DFT results

Calculations on a 5-atom Au cluster on bare Ti-terminated TiN(111) (energetically best arrangement flat on the substrate) with GGA-PBEsol (remark: includes a change of the slab's own moment; the slab's magnetism may be an artefact) yield a r$_{min}$(Au-Au) within the cluster of 2.94 angstrom, a d$_{min}$(Ti_surf) of 2.64 angstrom, a sum of the Bader charges of the cluster atoms of -3.70 e, a sum of the Hirshfeld spin moments of the cluster atoms of 0.0 μB and an adhesion energy relative to the free cluster frozen in its supported geometry (positive = bound) of 15.05 eV.
With r²SCAN+rVV10, we obtain for cluster of 5 Au atoms on Cu(111) (energetically best arrangement flat on the substrate) a r$_{min}$(Au-Au) within the cluster of 2.76 angstrom, a d$_{min}$(Cu_surf) of 2.51 angstrom, a sum of the Bader charges of the cluster atoms of -1.11 e, a sum of the Hirshfeld spin moments of the cluster atoms of 0.0 μB and an adhesion energy relative to the free cluster frozen in its supported geometry (positive = bound) of 9.33 eV.